crystal	space group	theory	calculated absorption onset relative to the band gap [eV]	photon energy hν at the 10 per micron onset of direct absorption [eV]	direct absorption coefficient at 589 nm [per μm]	ideal solar cell efficiency η (thickness L = 0.5 μm, direct absorption) [%]
TlFeBr₅ (thallium iron bromide)	P1̄, triclinic	r²SCAN+U+rVV10 shifted to the HSE06 gap	0.09	2.69	0.00	15.7
RbNaLiP (rubidium sodium lithium phosphide)	R3m, rhombohedral	r²SCAN+rVV10 shifted to the HSE06 gap	0.07	2.13	9.7	19.4